First-principles data

Within PBEsol on HSE06 geometries, N_i–C_i in 4H-SiC (4H polytype, charge 0, spin 1/2, about C1 symmetry, nucleus: Si with 4 C at 1.85 to 1.91 Å, 2.44 Å from the atom with the most spin, mean of 2 alike) (remark: this charge is never the stable one) is found to have a net spin on the atom (in its Voronoi cell) of 0.033 electrons. Within PBEsol on HSE06 geometries, interstitial Ta in monoclinic HfO2 (P21/c) (charge 0, spin 1/2, about C1 symmetry, nucleus: Hf with 7 O at 2.12 to 2.26 Å and 1 Ta at 2.64 Å, 2.64 Å from the atom with the most spin) is found to have a net spin on the atom (in its Voronoi cell) of 0.169 electrons. Si on N's site next to a vacancy of N in beta-Si3N4 (P63/m) (charge -3, spin 1/2, on the N site with 3 Si at a mean 1.74 Å and the N site with 3 Si at a mean 1.74 Å, about C1 symmetry, nucleus: Si with 4 N at 1.71 to 1.75 Å, 3.23 Å from the atom with the most spin) was studied in DD-PBE0 on HSE06 geometries, where its net spin on the atom (in its Voronoi cell) equals 0.017 electrons. Within DD-PBE0 on HSE06 geometries, Ag on Si's site in diamond cubic Si (Fd-3m) (charge -1, spin 1, about C3v symmetry, nucleus: Ag with 4 Si at 2.41 to 2.46 Å, part of the defect and with the most spin) (remark: the ground state is unsure) is found to have a net spin on the atom (in its Voronoi cell) of 0.304 electrons. In_i in cubic InP (F-43m, cubic) (charge +2, spin 1/2, about Td symmetry, nucleus: In with 4 P at 2.54 to 2.64 Å, 5.26 Å from the atom with the most spin, mean of 4 alike) was studied in DD-PBE0 on HSE06 geometries, where its net spin on the atom (in its Voronoi cell) equals 0.055 electrons. Within PBEsol on HSE06 geometries, Fe_i in quartz (SiO2) (P3221, trigonal) (charge +2, spin 2, about C1 symmetry, nucleus: Fe with 5 O at 2.00 to 2.31 Å, part of the defect and with the most spin) is found to have a net spin on the atom (in its Voronoi cell) of 3.612 electrons.